Formula & Symmetry & Case & Functional & Remark & Result \\
\hline
boron nitride & F$\bar{4}$3m & Si dopant on a B site next to a Si dopant on a B site, ground-state configuration in each charge state & HSE06 & the pair may not be bound; not checked against measurements & ΔV$_{rel}$ (q = +2, E$_{F}$ = E$_{V}$) 13.9 Å³; V$_{rel}$ (q = +2, E$_{F}$ = CBM) 15.0 Å³; min. slope of formation energy vs. (001) biaxial tensile strain across orientational variants of the defect, q = +2, E$_{F}$ = VBM -550 meV/%; biaxial strain coefficient of the defect formation energy ((001) plane, tensile positive), highest value over all orientations, charge state +2, Fermi energy at the valence-band edge -545 meV/%; minimum ∂E$_{form}$/∂ε over orientations, uniaxial tension along [110] with lateral relaxation, charge state +2, Fermi level at E$_{v}$ -277 meV/%; max. dE_f/dε over orientations (uniaxial stress ∥ [110], tensile ε > 0, q = +2, E$_{F}$ = E$_{VBM}$) -273 meV/% \\
HZO & Pc & La dopant on a Zr site next to a Sr dopant on a Hf site, ordered alloy, lowest-energy configuration for each charge state & HSE06 & the pair may not be bound; not checked against measurements & ΔV$_{rel}$ (q = -3, E$_{F}$ = E$_{V}$) 30.1 Å³; V$_{rel}$ (q = -3, E$_{F}$ = CBM) 24.8 Å³; sensitivity of the defect formation energy to biaxial tensile strain in the (001) plane, charge state -3, electron chemical potential at the VBM -500 meV/%; rate of change of formation energy with axial tensile strain, stress applied along [100] only, charge -3, electron chemical potential at the valence band maximum -83 meV/% \\